Simulation summary

the reaction 3 WOF4(g) + 3/2 CH3CH(CH3)OH(g) → W(s) + 2 WF6(g) + 9/2 CO(g) + 6 H2(g) was studied in optB88-vdW//rev-vdW-DF2 (remark: this method missed its lab check, putting depositions too far uphill), where its reaction energy (electronic) equals 9.72 eV, its reaction Gibbs energy at 200 °C with all gaseous species at partial pressures of 1 bar equals 3.38 eV, its reaction Gibbs energy at 300 °C with all gaseous species at partial pressures of 1 bar equals 2.35 eV and its reaction Gibbs energy at 400 °C with all gaseous species at partial pressures of 1 bar equals 1.31 eV.